band alignment in G0W0 (on r2SCAN's bands) run on chalcopyrite magnesium germanium diphosphide(110) finished: ionisation potential of the most stable crystal face from one-shot GW = 6.17 eV
the study of adsorption in HSE06+D4 (starting from r2SCAN+rVV10's structures) run on Sn2Ag6Ba(001) (No. 123) finished: E_ads(H) from HSE06+D4 = 0.25 eV